| crystal | space group | system | method | remark | result |
|---|---|---|---|---|---|
| NiAgCu6 | No. 25 | +2% biaxial strain in the (010) plane | r2SCAN+SOC | - | density of states within about 0.2 eV of the Fermi level 0.377 states/eV per atom |
| CeRu2CP | No. 63 | +2.25% biaxial strain in the (001) plane | PBEsol | doubtful: the average over energy may be far from the value at the Fermi level itself, and can even change the other way | density of states within about 0.2 eV of the Fermi level 1.240 states/eV per atom |
| Ge3Se2S | No. 38 | +1.6% biaxial strain in the (001) plane | rev-vdW-DF2 | - | density of states within about 0.2 eV of the Fermi level 0.065 states/eV per atom; energy relative to the unstrained cell 2.153 meV/atom; mean in-plane stress, positive in tension 1.020 GPa |
| LiRuSe3 | R-3 | - | AM05 | - | density of states within about 0.2 eV of the Fermi level 0.808 states/eV per atom |
| Mo3IrN | No. 221 | on the lattice of Cr3IrN | r2SCAN+SOC | - | density of states within about 0.2 eV of the Fermi level 0.622 states/eV per atom |
| FePt4Pd3 | I4/mmm | - | revTPSS | - | density of states within about 0.2 eV of the Fermi level 1.047 states/eV per atom; spin polarisation near the Fermi level -9.55 %; largest spin moment on one atom 3.286 μB |
| Heusler DyPd2Pb | - | - | TM | - | density of states within about 0.2 eV of the Fermi level 2.199 states/eV per atom; mean Fermi velocity 1.411 10⁵ m/s; spin polarisation near the Fermi level -77.23 %; largest spin moment on one atom 4.600 μB |
| ScIrRu2 | No. 123 | - | PBEsol | - | density of states within about 0.2 eV of the Fermi level 1.166 states/eV per atom; mean Fermi velocity 3.996 10⁵ m/s; shear modulus (Hill average) 95.44 GPa; Young's modulus (Hill average) 253.0 GPa; elastic constant C11 335.0 GPa; elastic constant C12 193.4 GPa |
| CaWF6 | No. 225 | - | r2SCAN-L | - | density of states within about 0.2 eV of the Fermi level 1.897 states/eV per atom |
| NpH2 | Fm-3m | +1.6% biaxial strain in the (001) plane | PBEsol | not the ground state | density of states within about 0.2 eV of the Fermi level 1.494 states/eV per atom; mean Fermi velocity 1.343 10⁵ m/s; spin polarisation near the Fermi level 75.22 %; largest spin moment on one atom 2.918 μB; energy relative to the unstrained cell 0.810 meV/atom; mean in-plane stress, positive in tension 0.671 GPa |
| CsCuCoS2 | No. 119 | - | PBEsol | - | density of states within about 0.2 eV of the Fermi level 0.813 states/eV per atom; spin polarisation near the Fermi level -50.92 %; largest spin moment on one atom 1.831 μB |
| Ag4InSn2Sb | No. 139 | - | GAM | - | density of states within about 0.2 eV of the Fermi level 0.578 states/eV per atom |
| Nb4Pt3Rh | No. 47 | - | HSE06 | - | density of states within about 0.2 eV of the Fermi level 0.501 states/eV per atom |
| CsCd4Bi3 | P4/mmm | +2.4% uniaxial strain along [110], other dimensions held | AM05 | - | density of states within about 0.2 eV of the Fermi level 0.183 states/eV per atom |
| Sc5RuPd4 | No. 123 | - | AM05 | - | density of states within about 0.2 eV of the Fermi level 0.528 states/eV per atom |
| NbF4 | I4/mmm | +3% biaxial strain in the (001) plane, other dimensions held | vdW-DF3-opt1 | - | density of states within about 0.2 eV of the Fermi level 0.583 states/eV per atom; energy relative to the unstrained cell 19.82 meV/atom; mean in-plane stress, positive in tension 7.838 GPa |